Simulation summary

AlP(110)/Zn2V2O7(021) junction; r²SCAN+rVV10; ideal work of separation: 1.60 J m-2; shortest nearest-neighbour distance across the interface: 1.74 Å; interface dipole (ID): -0.44 eV